Calculated properties

In(NMe2)3 adsorbed on bare wurtzite ZnO(10-10), non-dissociative adsorption, θ = 0.54 nm⁻² by ωB97M-V//r2SCAN+rVV10 (remark: not checked against measurements; counts from the monomer, though the vapour can be largely dimers) => adsorption energy (negative if bound) -4.44 eV
acetylacetone (enol) adsorbed on Si(111), with one Cl on each top Si atom, coverage 0.87 per nm², intact by rev-vdW-DF2//r2SCAN+rVV10 (remark: not checked against measurements) => adsorption energy (negative if bound) -0.37 eV
MeSH adsorbed on Ru(0001), with a quarter layer of O in hcp hollows (2×2), coverage 0.99 per nm², intact by r2SCAN+rVV10 (remark: not checked against measurements) => adsorption energy (negative if bound) -1.65 eV
NbCl5 adsorbed on bare anatase TiO2(101), coverage 0.86 per nm², intact by RPBE-D3//r2SCAN+rVV10 (remark: not checked against measurements; at best metastable, as a reacted form is lower in r2SCAN+rVV10) => adsorption energy (negative if bound) -1.56 eV
MgCp2 adsorbed on bare RuAl(110), non-dissociative adsorption, θ = 1.00 nm⁻² by r2SCAN+rVV10 (remark: this method missed its lab check; partly dissociated, with a bond stretched by over 18%; at best metastable, as a reacted form is lower in r2SCAN+rVV10) => adsorption energy (negative if bound) -1.91 eV
CH4 adsorbed on non-crystalline SiO2 after drying, with strained, exposed Si atoms and 1.4 free OH per square nanometre, non-dissociative adsorption, θ = 0.69 nm⁻² by r2SCAN+rVV10 (remark: this method missed its lab check; one small patch, and a learned potential made the glass; the surface is metastable, as it has a lower form) => adsorption energy (negative if bound) -0.26 eV
SiH4 adsorbed on bare rutile GeO2(110), coverage 0.93 per nm², intact by RPBE-D3//r2SCAN+rVV10 (remark: not checked against measurements; depends on the slab's thickness; at best metastable, as a reacted form is lower in r2SCAN+rVV10) => adsorption energy (negative if bound) -0.36 eV
HfBr4 on θ = 0.5 ML O (threefold hollows, 2×1) on Mo(110), non-dissociative adsorption, θ = 0.89 nm⁻² by rev-vdW-DF2 (remark: not checked against measurements; partly dissociated, with a bond stretched by over 18%) => adsorption energy (negative if bound) -2.74 eV